Calculated properties

compound & symmetry & case & theory & result & experiment \\
\hline
Y$_{5}$Ni$_{2}$Pb & Cmcm & - & DFT-r2SCAN & calculated density 6.31 g/cm^3; energy above the lowest-energy combination of other phases 153 meV/atom; cohesive energy 4.39 eV per atom; D(E$_{F}$) 0.99 per eV per atom & - \\
SrCu2Si2 & I4/mmm & - & DFT-r2SCAN & calculated density 5.22 g/cm^3; energy above the lowest-energy combination of other phases 14 meV/atom; cohesive energy 4.16 eV per atom; D(E$_{F}$) 0.31 per eV per atom & - \\
TiNiGe half-Heusler & - & - & DFT-r2SCAN & calculated density 6.71 g/cm^3; energy above the lowest-energy combination of other phases -140 meV/atom; cohesive energy 5.15 eV per atom & TiNiGe (NiTiSi type, Pnma): density = 7.11 g/cm³ (293 K, X-ray density, X-ray diffraction) \\
K$_{2}$ZnH$_{4}$ (potassium tetrahydridozincate) & P2$_{1}$/m & nonmagnetic calculation & r²SCAN+rVV10 & calculated density 2.05 g/cm^3; cohesive energy 2.14 eV per atom & - \\
TlSi$_{2}$P$_{2}$ & C2/m & - & r²SCAN+rVV10 & calculated density 4.86 g/cm^3; energy above the lowest-energy combination of other phases 18 meV/atom; cohesive energy 3.94 eV per atom & - \\
Cs$_{2}$CaBr$_{6}$ & P2/m & - & r²SCAN+rVV10 & calculated density 3.62 g/cm^3; cohesive energy 3.11 eV per atom & - \\
SrCa3O4 & R-3m & - & DFT-r2SCAN & calculated density 3.87 g/cm^3; cohesive energy 5.56 eV per atom & - \\
LuAu2In & Fm-3m & - & DFT-r2SCAN & calculated density 14.05 g/cm^3; energy above the lowest-energy combination of other phases 10 meV/atom; cohesive energy 4.12 eV per atom; D(E$_{F}$) 0.39 per eV per atom & - \\
Na$_{2}$Ca$_{2}$Eu & P$\bar{3}$m1 & - & r²SCAN+rVV10 & calculated density 2.25 g/cm^3; energy above the lowest-energy combination of other phases 33 meV/atom; cohesive energy 1.79 eV per atom; D(E$_{F}$) 0.91 per eV per atom & - \\
Cs$_{2}$Ag$_{2}$SnS$_{4}$ & P2/c & - & DFT-r2SCAN & calculated density 4.69 g/cm^3; energy above the lowest-energy combination of other phases -16 meV/atom; cohesive energy 3.29 eV per atom & Cs2Ag2SnS4 (orthorhombic): density = 4.796 g/cm³ (calculated from X-ray cell) \\
NaYTiO$_{4}$ & Pnma & - & DFT-r2SCAN & calculated density 3.74 g/cm^3; cohesive energy 6.30 eV per atom & - \\
CoSn$_{2}$TaS$_{8}$ & Pm & - & r²SCAN+rVV10 & calculated density 4.87 g/cm^3; energy above the lowest-energy combination of other phases 41 meV/atom; cohesive energy 4.39 eV per atom & - \\
Y3Al4C5 & P3m1 & - & DFT-r2SCAN & calculated density 4.22 g/cm^3; cohesive energy 5.75 eV per atom; D(E$_{F}$) 0.227 per eV per atom & - \\
LiCrNH & P4/mmm & - & DFT-r2SCAN & calculated density 3.85 g/cm^3; energy above the lowest-energy combination of other phases 94 meV/atom; cohesive energy 3.62 eV per atom; D(E$_{F}$) 0.33 per eV per atom & - \\
ScZrV2Ge2 & P4mm & - & DFT-r2SCAN & calculated density 6.20 g/cm^3; energy above the lowest-energy combination of other phases 14 meV/atom; cohesive energy 5.18 eV per atom; D(E$_{F}$) 0.74 per eV per atom & - \\
MgAu3 & P63/mmc & - & DFT-r2SCAN & calculated density 14.76 g/cm^3; energy above the lowest-energy combination of other phases 6 meV/atom; cohesive energy 3.40 eV per atom; D(E$_{F}$) 0.26 per eV per atom & - \\